Compound, Symmetry, System, observed, Theory, Result
GaNi6Te2, #65, -, -, r²SCAN, density 8.65 g/cm³; cohesive energy 4.11 eV/atom; states at Fermi level 0.465 per eV per atom
ZrNiBi, F-43m, -, -, r²SCAN, density 9.81 g/cm³; energy above competing phases 88 meV/atom; cohesive energy 4.58 eV/atom; states at Fermi level 0.65 per eV per atom
NbAs, Pmmn, -, "NbAs (tetragonal, I41md): density 7.93 g/cm³", PBEsol, density 8.19 g/cm³; energy above competing phases 26 meV/atom; states at Fermi level 0.24 per eV per atom
B42KMg12Sc12, #191, -, -, r2SCAN+rVV10, density 2.78 g/cm³; energy above competing phases 30 meV/atom; cohesive energy 5.59 eV/atom; states at Fermi level 0.19 per eV per atom
HfTi2C, Cmmm, -, -, r²SCAN, density 7.61 g/cm³; energy above competing phases 77 meV/atom; cohesive energy 6.34 eV/atom; states at Fermi level 0.72 per eV per atom
WPt4, I4/m, -, -, r²SCAN, density 21.04 g/cm³; energy above competing phases -12 meV/atom; cohesive energy 6.41 eV/atom; states at Fermi level 0.82 per eV per atom
C9FSi9, #164, -, -, r2SCAN+rVV10, density 3.17 g/cm³; energy above competing phases 33 meV/atom; cohesive energy 6.47 eV/atom
CuAlSi2P4, Pmn21, -, -, r²SCAN, density 3.04 g/cm³; energy above competing phases 29 meV/atom; cohesive energy 4.17 eV/atom
Cd4ZnSe5, R3m, -, -, r2SCAN+rVV10, density 5.56 g/cm³; energy above competing phases 17 meV/atom; cohesive energy 2.77 eV/atom
C9GdHf16N36Ta, #143, -, -, r²SCAN, density 8.12 g/cm³; energy above competing phases 14 meV/atom; cohesive energy 6.89 eV/atom
Au2C3Ta4, #164, -, -, r²SCAN, density 15.77 g/cm³; energy above competing phases 1 meV/atom; cohesive energy 7.35 eV/atom; states at Fermi level 0.24 per eV per atom
BiHgNb6, #63, -, -, r²SCAN, density 9.76 g/cm³; cohesive energy 5.13 eV/atom; states at Fermi level 0.818 per eV per atom
Au2Ir4KSc5, #123, -, -, r²SCAN, density 10.66 g/cm³; cohesive energy 5.62 eV/atom; states at Fermi level 0.254 per eV per atom
N4Si2Ta, #194, spin-paired calculation, -, r²SCAN, density 6.45 g/cm³; cohesive energy 6.38 eV/atom; states at Fermi level 0.308 per eV per atom
monoclinic CoGe, -, -, "density 8.24 g/cm³ (Ni3Sn4 type, pycnometric)", r²SCAN, density 8.43 g/cm³; energy above competing phases 58 meV/atom; cohesive energy 4.35 eV/atom; states at Fermi level 0.48 per eV per atom
Ge6Ta5, #2, spin-paired calculation, -, r²SCAN, density 11.72 g/cm³; cohesive energy 5.83 eV/atom; states at Fermi level 0.397 per eV per atom
Ga5Ti6O16, R-3m, -, -, r²SCAN, density 4.43 g/cm³; energy above competing phases 97 meV/atom; cohesive energy 5.89 eV/atom; states at Fermi level 0.16 per eV per atom
BeO9Sb2Ta2, #15, -, -, r²SCAN, density 7.11 g/cm³; cohesive energy 6.05 eV/atom
LiZnAlS3, P21, -, -, r²SCAN, density 2.75 g/cm³; energy above competing phases 5 meV/atom; cohesive energy 3.89 eV/atom
Ag3O4S, #225, -, -, r²SCAN, density 6.33 g/cm³; cohesive energy 3.77 eV/atom
FLuO, #129, -, -, r²SCAN, density 9.21 g/cm³; energy above competing phases 38 meV/atom; cohesive energy 6.79 eV/atom
LaPd, #63, -, -, r²SCAN, density 7.95 g/cm³; energy above competing phases -59 meV/atom; cohesive energy 4.86 eV/atom; states at Fermi level 0.71 per eV per atom
AsInO4, #63, -, -, r²SCAN, density 5.35 g/cm³; energy above competing phases 11 meV/atom; cohesive energy 4.33 eV/atom
BS, P-3c1, -, -, rev-vdW-DF2, density 2.51 g/cm³; energy above competing phases 9 meV/atom
AlIn2Rh3, #65, -, -, r2SCAN+rVV10, density 10.23 g/cm³; cohesive energy 5.11 eV/atom; states at Fermi level 0.457 per eV per atom
LuTaOs2, Fm-3m, -, -, r2SCAN+rVV10, density 18.29 g/cm³; energy above competing phases 41 meV/atom; cohesive energy 7.96 eV/atom; states at Fermi level 0.11 per eV per atom
B2CuPt4, #164, -, -, r²SCAN, density 16.14 g/cm³; energy above competing phases 105 meV/atom; cohesive energy 5.73 eV/atom; states at Fermi level 0.56 per eV per atom
Fe2Ga, P4/mmm, -, -, r²SCAN, density 8.06 g/cm³; energy above competing phases 28 meV/atom; cohesive energy 4.16 eV/atom; states at Fermi level 0.55 per eV per atom
BeCo2Ti, #225, -, -, r²SCAN, density 6.82 g/cm³; energy above competing phases -43 meV/atom; cohesive energy 4.83 eV/atom; states at Fermi level 0.08 per eV per atom
ReSi10W4, #87, -, -, r²SCAN, density 9.99 g/cm³; energy above competing phases 28 meV/atom; cohesive energy 6.04 eV/atom; states at Fermi level 0.24 per eV per atom
AlP2Sc, #156, -, -, r²SCAN, density 2.75 g/cm³; energy above competing phases 237 meV/atom; cohesive energy 4.58 eV/atom
Ni16Be8Si8H, Immm, no spin, -, r²SCAN, density 6.48 g/cm³; cohesive energy 4.84 eV/atom; states at Fermi level 0.368 per eV per atom